Computed values

compound & space group & system & functional & remark & result \\
\hline
bare β-Si3N4(0001) & - & reaction Ti(NMe2)3* → Ti(NMe2)2* + NMe2* (further dissociation; following Ti(NMe2)4 → Ti(NMe2)3* + NMe2*; the grafted Ti is bonded to three N of the surface), 1.50 nm² cell & r2SCAN+rVV10 & the initial surface has a lower form & slab HOMO energy vs. vacuum before reaction -4.24 eV; E_LUMO − E_vac of the slab before reaction -3.13 eV \\
cyclic CH2CH2CH2CH2CH2 adsorbed on the Si-terminated HfSi(210) surface (lattice parameters b < c < a) & - & - & r2SCAN+rVV10//rev-vdW-DF2 & the same calculation in rev-vdW-DF2 missed its lab check on binding energies & harmonic ΔG_ads at 200 °C, 10 Pa 0.55 eV; harmonic ΔG_ads at 300 °C, 10 Pa 0.80 eV; harmonic ΔG_ads at 400 °C, 10 Pa 1.04 eV \\
amorphous In-Ga-Zn oxide (In:Ga:Zn = 1:4:1) & - & Ga atom (neighbours O at 1.83, 1.85, 1.87 and 1.91 Å; nearest metal Ga at 3.19 Å; 2.42 Å from the defect) at interstitial H (charge +1; as a hydroxyl; nearest metals Ga at 2.3 Å, Zn at 2.3 Å, Ga at 2.4 Å, Ga at 2.5 Å and In at 2.8 Å) & DFT (r2SCAN) & not checked against measurements; a learned potential made the glass; without the cell's charged background, about 0.2 eV higher per unit of positive charge; with the core hole its sign may differ & initial-state contribution to the Ga 1s binding energy shift from the average over Ga atoms in the defect-free film 0.48 eV; Ga 1s binding energy shift without final-state effects, relative to the same atom in the absence of the defect 0.52 eV \\
bare Ag(111) surface & - & reaction ZnEt2 → ZnEt* + Et* (dissociative adsorption), 1.15 nm² slab cell & transition-state theory on rev-vdW-DF2//r2SCAN+rVV10 & r2SCAN+rVV10 missed its lab check on barriers & log₁₀ of the rate of crossing the barrier from the gas, per free site, in s⁻¹, at p = 1 Torr and T = 200 °C 4.1; log₁₀ of the rate of crossing the barrier from the gas, per free site, in s⁻¹, at p = 1 Torr and T = 300 °C 3.5; log₁₀ of the rate of crossing the barrier from the gas, per free site, in s⁻¹, at p = 1 Torr and T = 400 °C 3.2; log₁₀ of the first-order rate constant for reaction from the adsorbed state, in s⁻¹, at 100 °C 8.3; log₁₀ of the first-order rate constant for reaction from the adsorbed state, in s⁻¹, at 200 °C 9.2; log₁₀ of the first-order rate constant for reaction from the adsorbed state, in s⁻¹, at 300 °C 9.8 \\
amorphous Ga-Zn-O with Ga:Zn = 1:2 & - & O atom (bonded to 1 Ga and 2 Zn; 3.54 Å from the defect) at interstitial H (charge -1; as a hydroxyl; nearest metals Zn at 2.5 Å, Ga at 2.5 Å, Zn at 2.6 Å, Ga at 2.7 Å and Zn at 2.8 Å) & DFT (r2SCAN) & such values missed their lab check; a learned potential made the glass; it may ionize in a larger cell; metals trap two of the electrons, and in HSE06 such forms are almost never as stable as charge +1; the sign means little, as η is near 1 & oxygen-17 quadrupolar coupling C_Q 4.32 MHz; EFG asymmetry parameter η 0.98 \\
aqueous cleavage of the Si-Si bond of Si(OH)3-SiH2BH3⁻ (a cluster model of boron-doped silicon) by water & - & 3 additional explicit water molecules, pure water, associative mechanism & LC-ωPBE-D3(BJ)/SMD//B3LYP-D4 & this method missed its lab check & Gibbs free energy barrier at 25 °C (largest rise from the reactants or any preceding minimum) 172.3 kJ mol⁻¹; log10 k (Eyring, per bond, k in s⁻¹, 25 °C, pure water) -17.4 \\
zinc oxide & - & Ag-for-Zn substitution paired with the Zn vacancy, charge +1, spin 1, about C1 symmetry, nucleus: O with 3 Zn at 1.97 to 1.99 Å and 1 Ag at 2.25 Å, 6.25 Å from the atom with the most spin & DD-PBE0 on HSE06 geometries & the ground state is unsure & ¹⁷O Fermi contact term 16.5 MHz; ¹⁷O dipolar hyperfine coupling T (A∥ = a_iso + 2T) 12.3 MHz; oxygen-17 quadrupole coupling constant (QCC) -3.89 MHz; Voronoi atomic spin population ρ -0.149 electrons \\
aluminum nitride & - & Tc-for-Al substitution, charge +2, spin 1, about C3v symmetry, nucleus: N with 1 Tc at 1.89 Å and 3 Al at 1.95 to 1.97 Å, 1.89 Å from the atom with the most spin, mean of 3 alike & DD-PBE0 on HSE06 geometries & - & a_iso(¹⁴N) -1.12 MHz; dipolar hyperfine coupling T of ¹⁴N (A∥ = A_iso + 2T) -1.73 MHz; ¹⁴N quadrupole coupling constant e²qQ/h 1.29 MHz; Voronoi atomic spin population ρ 0.085 electrons \\
AlH(CH3)2* → Al(CH3)2* + H* on Al/Ni-terminated NiAl(110) with 3.7 Cp/nm² preadsorbed & - & simulation cell of 1.64 nm² in the surface plane & harmonic transition-state theory on RPBE//rev-vdW-DF2 & the layer rearranges into a higher form than its reference, and a lower one may exist; any barrier to entering the layer is left out & log10(sr) at 300 °C, with sr the reactive sticking coefficient without blocking by the layer -5.6 \\
single W adatom on the Cu(100) surface alloy with 25 at.% Ru in the outermost layer & - & - & RPBE & not checked against measurements; the adatom is metastable, as it's lower once it enters or rearranges the surface; the slab's magnetism may be an artefact; the added element's arrangement is assumed & adatom–substrate atom exchange barrier 0.307 eV \\
Au & Fm-3m & Zn on Au's site next to a vacancy of Au, in the lowest form on its migration path & DFT (PBEsol) & a rival form or path lies close; this method missed its lab check & lowest eigenvalue of the elastic dipole tensor (positive for lattice expansion) -10.8 eV; second-largest principal component of the elastic dipole tensor (positive if the defect expands the lattice) -10.6 eV; largest principal value of the elastic dipole tensor (positive for lattice expansion) -10.6 eV \\
protonolysis reaction TiH2I2(g) + H2(g) → TiH3I(g) + HI(g) & - & - & PBE0-D3(BJ)//ωB97X-D3(BJ) & the same calculation in ωB97M-V missed its lab check on transition metals' reaction enthalpies & heat of reaction ΔH at 298 K 186.4 kJ mol⁻¹ \\